DFT results

- NaYSnO4 (Pnma): hybrid DFT (HSE06) computed minimum direct energy gap 4.60 eV
- KAlSi2S6 (I4/mcm): hybrid DFT (HSE06) computed minimum direct energy gap 4.40 eV
- HgIr2Se4 (P2_1/m): hybrid DFT (HSE06) computed minimum direct energy gap 0.90 eV, computed band-gap energy (incl. SOC) 0.87 eV
- Mg3In2SnTe8 (P-4): hybrid DFT (HSE06) computed minimum direct energy gap 1.18 eV
- Tl2TeO6 (P321): hybrid DFT (HSE06) computed minimum direct energy gap 0.98 eV
- SbAs7O20 (P1): hybrid DFT (HSE06) computed minimum direct energy gap 3.98 eV
- CaPtMoO6 (P312): hybrid DFT (HSE06) computed minimum direct energy gap 2.89 eV, computed band-gap energy (incl. SOC) 2.51 eV
- Be8Se9 (Cm): hybrid DFT (HSE06) computed minimum direct energy gap 0.82 eV
- CoGa5O9 (P-1): hybrid DFT (HSE06) computed minimum direct energy gap 4.24 eV
- LaNiO3 (P2_1/m): DFT (r2SCAN) computed minimum direct energy gap 0.54 eV
- BaZnOTe (P6_3mc): HSEsol computed minimum direct energy gap 2.98 eV, computed band-gap energy (incl. SOC) 2.70 eV, volumetric mass density 5.74 g/cm³, energy above the lowest-energy combination of other phases 28 meV atom⁻¹
- Cs2KGdH6 (Fm-3m): hybrid DFT (HSE06) computed minimum direct energy gap 3.56 eV, computed band-gap energy (incl. SOC) 3.52 eV, volumetric mass density 3.37 g/cm³, energy above the lowest-energy combination of other phases 76 meV atom⁻¹
- YCu2InO4 (P-3m1): hybrid DFT (HSE06) computed minimum direct energy gap 2.78 eV, computed band-gap energy (incl. SOC) 1.89 eV
- NaGaSe2 (I4/mcm): hybrid DFT (HSE06) computed minimum direct energy gap 2.77 eV, computed band-gap energy (incl. SOC) 2.58 eV
- BiAsO3 (P2_1/c): hybrid DFT (HSE06) computed minimum direct energy gap 4.27 eV, computed band-gap energy (incl. SOC) 3.72 eV
- LaNdO3 (P3m1): hybrid DFT (HSE06) (remark: 4f levels left out) computed minimum direct energy gap 5.54 eV
- KYbP2O7·2H2O (P2_1/c): hybrid DFT (HSE06) computed minimum direct energy gap 4.78 eV
- lithium antimonate (Pnna): hybrid DFT (HSE06) computed minimum direct energy gap 4.28 eV
- MgPdTeO6 (P312): hybrid DFT (HSE06) computed minimum direct energy gap 3.65 eV, volumetric mass density 5.85 g/cm³, energy above the lowest-energy combination of other phases 20 meV atom⁻¹
- CaPb2MgO6 (R-3): hybrid DFT (HSE06) computed minimum direct energy gap 2.66 eV
- DyCuO2 (R-3m): hybrid DFT (HSE06) (remark: 4f levels left out) computed minimum direct energy gap 4.01 eV
- Ag3Ga3Te2O12 (Ia-3d): hybrid DFT (HSE06) computed minimum direct energy gap 1.73 eV, computed band-gap energy (incl. SOC) 1.65 eV
- NdCuO3 (Pnma): hybrid DFT (HSE06) (remark: 4f levels left out) computed minimum direct energy gap 1.39 eV
- SrCaBN2F (R3m): hybrid DFT (HSE06) computed minimum direct energy gap 4.00 eV
- Rb2Sc2HfO6 (P63/mcm): hybrid DFT (HSE06) computed minimum direct energy gap 5.68 eV
- Cs2Mg15H32 (C2/m): hybrid DFT (HSE06) computed minimum direct energy gap 4.07 eV
- B2ONF (Cmcm): hybrid DFT (HSE06) computed minimum direct energy gap 6.76 eV
- Cs2Ti6O13 (C2/m), no spin: hybrid DFT (HSE06) computed minimum direct energy gap 4.46 eV, volumetric mass density 4.50 g/cm³
- GeS2 (Ibam): DFT (r2SCAN) computed minimum direct energy gap 2.41 eV
- Sm2ZrS5 (Pnma): DFT (r2SCAN) (remark: 4f levels left out) computed minimum direct energy gap 1.41 eV
- thallium(III) fluoride (Pnma): DFT (r2SCAN) computed minimum direct energy gap 2.03 eV
- Na4CuCl5 (P2_1/m): r²SCANh computed minimum direct energy gap 4.49 eV, volumetric mass density 2.47 g/cm³, energy above the lowest-energy combination of other phases 22 meV atom⁻¹